DFT results

ZrTiMo2Ge2 in Pmn21 | rVV10 (remark: doubtful: it includes the strain energy of another functional's geometry) | energy of mixing from ZrMoGe and TiMoGe in the Pnma structure 11.60 meV/atom